crystal  symmetry  system  method  calculated highest occupied to lowest unoccupied eigenvalue gap [eV]
CoTeS  -  B replacing S in a sheet, sublattice concentration 1/12  r²SCAN+SOC  0.000
CsNa5Bi2  P3m1  neutral Na-on-Bi antisite (11-fold site), 32-atom cell  PBEsol  0.000